| crystal | space group | system | experiment | method | calculated energy gap [eV] |
|---|---|---|---|---|---|
| Ga3In4P3As4 | R3m | uniaxial [0001] strain of +1.5% | - | TASK | 0.8 |
| ordered AlP0.8As0.2 | I-4m2 | uniaxial [100] strain of -3.6% | - | DFT-PBEsol | 1.0 |
| karrooite (magnesium dititanate) | Cmcm | - | band gap 3.4 eV (pseudobrookite) | DFT-r2SCAN | 3.3 |
| ordered Mg0.75Zn0.25Se | P-43m | - | - | DD-RSH-CAM | 3.9 |
| CuGaC4P3N | R3m | - | - | GAM | 3.0 |
| Cd2SnO4 | Pbam | - | - | DFT (LDA) | 0.4 |
| HgCdMg2Se4 | Pm | (100) plane strained biaxially by +1.5% | - | DFT-HSE06 | 1.7 |
| Cs2BaSrAsSb | Pmm2 | - | - | DFT-HSE06 | 1.5 |
| Zn2CdMgBa2Se6 | C2/m | (010) biaxial strain, ε∥ = +1.6%, ε⊥ = 0 | - | DD-RSH-CAM | 3.2 |
| Ga2MgS2Te2 | C2 | - | - | DFT-HSE06 | 2.4 |
| InK3Br4 | I4/mmm | (001) plane strained biaxially by +3.6% | - | GW (G0W0 from PBEsol) | 4.1 |
| BaCaS2 | R-3m | -0.8% biaxial strain in the (0001) plane | - | LMBJ | 3.2 |